Computed values

Compound & Case & Functional & Effective CN of Zn & Average bond distance of Zn to its bonded neighbors [angstrom] & Effective CN of Cd & Average bond distance of Cd to its bonded neighbors [angstrom] & Effective CN of S & Average bond distance of S to its bonded neighbors [angstrom] \\
\hline
layered hexagonal (held flat) ZnS with Cd on 4.17% of the cation sites & stress-free, one quasi-random Zn46Cd2S48 cell & r2SCAN+rVV10 & 3.3 & 2.300 & 4.2 & 2.541 & 3.3 & 2.309 \\